DFT results

In2GeCl2Br2 (Immm); LDA (VWN); computed band gap: 1.7 eV
Ga2AlP2Sb (Cm); GW (G0W0@HSE06); computed band gap: 1.7 eV
Ba2LaFeO6 (Fm-3m); r2SCANh (remark: not the ground state); computed band gap: 1.8 eV
Ag2MgGeSeTe3 (Cm); DFT-r2SCAN; computed band gap: 0.3 eV
SrMgLa2 (Pmm2); HSEsol; computed band gap: 0.0 eV
Cd2Mg2STeSe2 (Amm2); M06-SX; computed band gap: 2.1 eV
RbLiCdF6 (P312); TASK (remark: doubtful: a missing or small moment may come from starting with too little spin, or none); computed band gap: 0.0 eV
palmierite-type strontium orthovanadate; PBE0; computed band gap: 6.0 eV; vs experimental value: optical gap = 3.85 eV (rhombohedral, fundamental absorption boundary, optical absorption)
cobalt digermanide (Cmce); DFT-HSE06; computed band gap: 0.0 eV; vs experimental value: CoGe2 (phase not stated): band gap = 0 eV (metallic, no gap)
Sr2Au2NiO2Se2 (I4/mmm), same cell size and shape as Sr2Ag2NiO2Se2; PBEsol+DMFT; computed band gap: 0.3 eV
W4SSe7 (P3m1); r2SCAN+rVV10; computed band gap: 0.0 eV
Y4Ti4Si3Ge (I4mm); DFT-PBEsol; computed band gap: 0.0 eV
Rb2H2S (C2/c), on the lattice of K2H2S; r2SCAN+D3(BJ); computed band gap: 3.8 eV
Li4CuNCl2 (Immm); DFT-HSE06; computed band gap: 2.5 eV
BaPb2V6O18 (C2), shear strain of +1.5% between the [001] and [010] directions; HISS; computed band gap: 4.7 eV
Mg3Ga2O6 (R3m); DFT-HSE06; computed band gap: 4.2 eV
CdBeZn2S4 (P3m1), shear strain of +4.5% between the [1-100] and [0001] directions; DFT-HSE06; computed band gap: 2.9 eV
Ta2AgBr12 (P-1); rVV10; computed band gap: 0.0 eV
HgCu3S3Te (R3m); DFT-HSE06; computed band gap: 0.0 eV
BiSbSSe2 (P3m1), same cell size and shape as InSbSSe2; evGW@r2SCAN; computed band gap: 0.3 eV
Ti3S3Se2Te (R3), at 0.5 GPa; PBEsol+DMFT; computed band gap: 0.0 eV
MgHg2ZnTe4 (P3m1), shear strain of +2.25% between the [11-20] and [0001] directions; RS-DDH; computed band gap: 0.7 eV
In4PN2Sb (Pm); DFT-HSE06; computed band gap: 0.0 eV
cassiterite (tin(IV) oxide), under uniaxial strain of +2.4% in the [001] direction; r2SCANh; computed band gap: 2.5 eV; vs experimental value: unstrained SnO2 (P42/mnm): band gap = 3.6 eV (bulk)
Sr5N2S2 (C2/m); AM05; computed band gap: 0.8 eV
SbTlF6 (R-3); TPSSh (remark: doubtful: it relaxed to a cell whose proportions differ from the given one's by over 8%); computed band gap: 5.1 eV
sodium tellurate(VI) (I-42m); r2SCAN0+SOC; computed band gap: 5.8 eV
HfNb2TiC4 (P2/m); TM; computed band gap: 0.0 eV
KInO2 (R-3m); DFT-HSE06; computed band gap: 3.7 eV
MgSnO3 (P21/m), +1.5% biaxial strain in the (001) plane; HSE06+D3(BJ); computed band gap: 3.4 eV; vs experimental value: MgSnO3 (phase not stated): optical gap = 3.38 eV (film, direct allowed, spray-deposited from 1:1 Mg:Sn solution, annealed at 500 C, Tauc plot)
Ba2ScBiO6 (R-3); DFT-PBEsol; computed band gap: 1.9 eV
HfFe4Pd (F-43m), shear strain of +6.75% between the [110] and [001] directions; DFT (LDA); computed band gap: 0.0 eV